DFT-PBE run on Ca2TiSnO6 [Pmm2, no. 25] finished: hole effective mass (harmonic mean over directions) = 1.671 m_e
DFT-PBEsol run on GeV2Te4 [I-4m2, no. 119] finished: formation energy from the elements = -0.04 eV per atom
DFT (LDA) run on ZrTiSi2 [Pmn2_1, no. 31], -1.2% (001) biaxial strain finished: N(E) within ~0.2 eV of E_F = 0.300 states/eV per atom
RPBE run on FeB-type TiSi finished: volume = 15.9 Å³ per atom
DFT-PBEsol run on Cd4SeTe3 [P3m1], +1% biaxial strain in the (0001) plane finished: hole effective mass (harmonic mean over directions) = 0.132 m_e, E_strained − E_unstrained = 1.269 meV atom⁻¹, direction-averaged in-plane stress σ_ip (positive for tension) = 0.723 GPa
SevenNet-l3i5 (machine-learned potential) run on δ-TiN, +2% axial strain in the [001] direction finished: softest optical mode frequency at q = 0 (negative if unstable) = 432.4 cm⁻¹
DFT-PBE run on ZrSiO4 [F-43m, no. 216] (remark: doubtful) finished: hole effective mass (harmonic mean over directions) = 2.126 m_e
AM05 run on BaPbTi2O6 [Pmm2], +3% biaxial strain in the (100) plane, other dimensions held (remark: doubtful: it relaxed to a cell whose proportions differ from the given one's by over 8%) finished: electron band mass = 0.80 m_e
PET-MAD-S 1.6 (machine-learned potential) run on Ti4GeC3 [P-43m, no. 215] finished: bulk modulus = 135 GPa
DFT-PBEsol run on GaAl6As5Sb2 [R3m], +1.6% biaxial strain in the (0001) plane finished: lattice parameter a = 4.180 Å, lattice parameter c = 70.02 Å, calculated density = 3.996 g/cc, mean NN distance = 2.494 Å, min. Al–1NN distance = 2.462 Å, distance from aluminum to the furthest atom in its first coordination sphere = 2.659 Å
DFT-r2SCAN run on InNa3O2 [Pmmm, no. 47] finished: calculated density = 3.507 g/cc, mean NN distance = 2.252 Å, lattice parameter a = 3.367 Å, b-axis lattice constant = 4.405 Å, lattice parameter c = 6.887 Å, average distance from the Na site to its 2 nearest neighbors = 2.301 Å
DFT-r2SCAN run on Ga6Al2P7As [P3m1, no. 156], +0.75% (0001) biaxial strain finished: electron band mass = 0.20 m_e